Compound	System	Theory	Remark	XPS chemical shift of Zr 3d5/2 from the substrate component [eV]
hydroxylated (-111) face of monoclinic-phase ZrO2 bearing 4.5 bridging OH groups per square nanometer	surface Zr atom (bonded to 6 O and H; 1.3 Å below the adsorbate-free surface's top heavy atom) beside intact adsorbed SiH2Cl2, surface coverage 0.75 nm⁻²	PBEsol ΔSCF on r2SCAN+rVV10 geometries	its lab check passed, but had no case like this; at best metastable, as a reacted form is lower; a bond of the surface opens; less sure for a transition metal in a compound	0.21